Calculated properties

interstitial hydrogen in amorphous indium gallium zinc oxide (In:Ga:Zn = 1:2:1), simulation cell of 171 atoms, sample ID 6, Fermi level at the conduction band bottom, energies vs. ½H2 | r²SCAN (remark: a learned potential made the glass; the activation energy is too high, to judge by measurements) | E_f + Em (lowest formation energy, long-range migration barrier), q = +1: -0.06 eV
amorphous phase of In-Ga-Zn-O with 3:1:2 cation stoichiometry, O atom (bonded to 2 In and 1 Ga; 2.78 Å from the defect) at an O vacancy with one H 2.0 Å away (charge -1; as H on metal; the missing O was bonded to 3 In; the metals nearest to the vacant site are In at 1.7 Å, In at 1.7 Å, In at 2.2 Å, Ga at 3.6 Å and Ga at 3.6 Å) | LAK on r2SCAN geometries (remark: such values missed their lab check; a learned potential made the glass; metals trap two of the electrons, and in HSE06 such forms are almost never as stable as charge +1) | C_Q(¹⁷O): 4.24 MHz
substrate-free HfO2 film 6 cation layers thick, cut parallel to the (001) plane of the monoclinic P21/c crystal, dopants in the second cation layer: 1 Ca for Hf and 1 O vacancy in a bare 2×1 cell of 53 Å² | one-shot HSE06 on r2SCAN+rVV10 orbitals and geometries (remark: the same calculation in r2SCAN+rVV10 missed its lab check; includes a lasting rearrangement of the host; includes a move of the O vacancy to the surface) | Ca dopant segregation energy referenced to the mid-film position, negative for favorable segregation: -0.823 eV per Ca
PtSSe/PtS2 heterobilayer (PtSSe on top, ordered S-Pt-Se from the bottom) under interlayer sliding from AbC AcB to AbC BaC stacking, sites labeled bottom to top, uppercase for anions and lowercase for cations, strained to the same lattice parameter | rev-vdW-DF2 (remark: not checked against measurements) | cell parameter a: 3.585 Å | change in the electrostatic potential jump, upper minus lower vacuum: -207.1 mV | switchable 2D polarization (half the absolute change in out-of-plane dipole moment per unit area): 0.917 pC/m
amorphous In-Ga-Zn oxide (In:Ga:Zn = 1:4:1), Ga atom (bonded to 5 O; 3.62 Å from the defect) at an O vacancy (charge +2; the missing O was bonded to 3 Ga; nearest metals Ga at 2.4 Å, Ga at 2.8 Å, Ga at 2.9 Å, Ga at 3.2 Å and Ga at 3.3 Å) | HSE06 on r2SCAN geometries (remark: such values missed their lab check; a learned potential made the glass; includes a lasting rearrangement of the glass) | gallium-71 quadrupolar coupling C_Q: -16.0 MHz
bare monoclinic HfO2(001), ordered monolayer of the thiol C6H5F9S (R-SH → RS* + H*, R = 1H,1H,2H,2H-perfluorohexyl, H* on a surface anion), 3.79 molecules per nm², 1 per cell | BEEF-vdW on rev-vdW-DF2 geometries (remark: not checked against measurements; the surface may rebuild to a lower form) | ΔE_rxn per molecule (vs uncoated surface + gas, negative if favourable): -1.45 eV
zircon-type ZrSiO4, oxygen divacancy (V_O–V_O), charge -1, spin 1/2, about C2 symmetry, nucleus: Zr with 6 O at 2.23 to 2.32 Å, with the most spin | DD-PBE0 on HSE06 geometries (remark: this charge is never the stable one) | spin density integrated over the atom's Voronoi cell: 0.745 electrons
interstitial B atom beneath the Mo(100) surface, 1.3 B/nm², most stable site at a depth of 2.15–4.3 Å | rev-vdW-DF2 | B vib. freq. (fixed host, min. of 3 modes): 562 cm^-1 | ν_mid(B) (middle of 3 modes, fixed host): 564 cm^-1 | frozen-host frequency of the hardest of the three vibrational modes of the boron atom: 906 cm^-1